Calculated properties

ErCu2Si2(100) surface [I4/mmm, No. 139], d_slab = 5.9 Å; HSE06 hybrid DFT; calculated bandgap 0.00 eV
ordered Ge<sub>0.6875</sub>Si<sub>0.3125</sub> [R3m]; DFT (PBEsol); calculated width of the largest electronic gap close to E<sub>F</sub> 0.381 eV; calculated energy gap between occupied and unoccupied states 0.381 eV
SrCa11 [P4/mmm], Ba substituting for Ca (site 3 of 5), 1 in 22; DFT (PBEsol); D(E) averaged from about 0.4 eV below to about 0.4 eV above E<sub>F</sub> 1.230 states/eV per atom
hexagonal GeSb4Te7 [P-3m1], Na substituting for Sb (site 2 of 2), 1 in 16; r2SCAN+rVV10 (remark: doubtful); ΔE<sub>sub</sub> -0.98 eV
lithium aluminum selenide (LiAlSe2) [No. 33], (0 1 0) surface, d_slab = 16.5 Å; MGGAC; ionization energy 6.83 eV
cadmium mercury selenide CdHg<sub>2</sub>Se<sub>3</sub> [Cc], (010) surface plane, 13.0 Å film; r2SCAN meta-GGA; ionization energy 5.59 eV
AuAl intermetallic [P-6m2], substitutional germanium impurity at the aluminum site (Ge<sub>Al</sub>), 1 in 12; PBEsol+D3(BJ) (remark: doubtful: it includes the strain energy of another functional's geometry); ΔE<sub>sub</sub> 0.88 eV
Mo<sub>2</sub>CrIr<sub>5</sub> intermetallic [Amm2], neutral molybdenum on the iridium site (Mo<sub>Ir</sub>) (site 2 of 3), 32-atom cell, from the pure elements; r2SCAN+rVV10 (remark: doubtful: it includes the strain energy of another functional's geometry); ΔE<sub>f</sub> 0.83 eV
open-framework Si (Si24), sulfur at a substitutional site (S<sub>Si</sub>) (site 1 of 3), 1 in 60; r2SCAN meta-GGA; unit cell dimension a 3.853 Å; lattice parameter b 10.71 Å; unit cell dimension c 12.63 Å; mean distance between the dopant and its 4 nearest neighbours 2.454 Å; volume change per atom 0.059 %
As1 Cd1 I1 Sr1 [R-3m], nanosheet, 1 layer; rVV10; calculated bandgap 0.53 eV
La<sub>6</sub>Co<sub>2</sub>Pd intermetallic [P-31m], (11-20) surface plane, 13.9 Å film; HSE12s; WF 2.65 eV
S5 Sn3 Te3 Zr1 [P3m1], substitutional arsenic impurity at the sulfur site (As<sub>S</sub>) (site 1 of 5), 1 in 15; rVV10; D(E) averaged from about 0.4 eV below to about 0.4 eV above E<sub>F</sub> 0.355 states/eV per atom
TmPd2Si2 [I4/mmm], (100) surface, 6.1 Å film; MACE-MPA-0 (machine-learned potential); γ<sub>surf</sub> 1.44 J/m2
Ba3 In1 O9 Sb2 [P-3m1], substitutional cesium impurity at the barium site (Cs<sub>Ba</sub>) (site 1 of 2), 11.1% Cs; r2SCAN meta-GGA; unit cell dimension a 5.900 Å; unit cell dimension c 7.200 Å; mean distance between the dopant and its 12 nearest neighbours 3.039 Å; volume change per atom -0.889 %
tin sulfide SnS [Amm2], substitutional aluminum impurity at the tin site (Al<sub>Sn</sub>) (4-fold site), 4.17% Al; TM; D(E) averaged from about 0.4 eV below to about 0.4 eV above E<sub>F</sub> 0.127 states/eV per atom
VCo2Si3 [R3m]; DFT-LDA (remark: doubtful: it includes the strain energy of another functional's geometry); formation energy -0.49 eV/atom